First-principles data

Sr<sub>2</sub>PdCuAs<sub>2</sub> [P-6m2]
functional: PET-MAD-S 1.6 (machine-learned potential)
remark: without LO-TO splitting
highest phonon wavenumber at q = 0 (without LO–TO splitting): 223 cm^-1

Pt<sub>2</sub>Ag<sub>2</sub>Zn [I4/mmm]
functional: PBEsol
lowest zone-center optical phonon frequency (negative if imaginary): 67.01 cm^-1

CoGa<sub>2</sub>Se<sub>4</sub> [I-42m], constrained to the MnGa<sub>2</sub>Se<sub>4</sub> lattice
functional: PBEsol
highest phonon frequency at q = 0 for the cell used in the calculation: 269.0 cm^-1
maximum site-projected spin moment: 2.058 μ_B

Nb<sub>4</sub>CN<sub>3</sub> [Amm2]
functional: r²SCAN
intrinsic resistivity at 300 K: 20.6 uOhm cm

LiFeF<sub>6</sub> [P312]
functional: GAM
Voigt–Reuss–Hill shear modulus: 12.62 GPa
aggregate Young's modulus Y (VRH): 32.86 GPa
second-order elastic constant C<sub>11</sub>: 45.98 GPa
second-order elastic constant C<sub>12</sub>: 17.75 GPa
second-order elastic constant C<sub>13</sub>: 14.94 GPa
second-order elastic constant C<sub>33</sub>: 63.88 GPa

ScNbO<sub>4</sub> [C2/c]
functional: vdW-DF-cx
remark: doubtful
hole effective mass (harmonic mean over directions): 2.391 m0

AgZnAsS<sub>4</sub> [I-4]
functional: G0W0+BSE
E<sub>B</sub> of the lowest-lying direct exciton: 0.377 eV
energy of the first bright exciton: 2.728 eV
index of refraction at 589 nm (excitons included): 2.863

NaAgC<sub>2</sub> [P4/mmm]
functional: PBEsol
bulk modulus B: 42 GPa